Calculated properties

α-Al2O3, C_Al center, charge +1, C3 symmetry
functional: PBEsol at r2SCAN's lattice
mean C–O distance (defect C to 3 O neighbours): 1.302 Å

alpha-quartz SiO2 (P3221), C on Si's site next to N on O's site, charge 0, C1 symmetry
functional: HSE06 at r2SCAN's lattice
mean C–O distance (defect C to 3 O neighbours): 1.390 Å
N-C bond distance at the defect site: 1.427 Å